Within r2SCAN+rVV10 with HSE06 band edges, In on Cd's site in BeCdSn2As4 (I-4) (remark: further charges may be stable) is found to have a donor level (+/0) above E$_v$ of 0.83 eV and a donor level (+/0) below E$_c$ of 0.01 eV.
A V$_\text{O}$-V$_\text{O}$ pair in cassiterite (tin dioxide) was studied in DFT-HSE06 (remark: at or just beyond a band edge in HSE06), where its double donor level (2+/+) above E$_v$ equals 2.92 eV and its double donor level (2+/+) below E$_c$ equals -0.08 eV.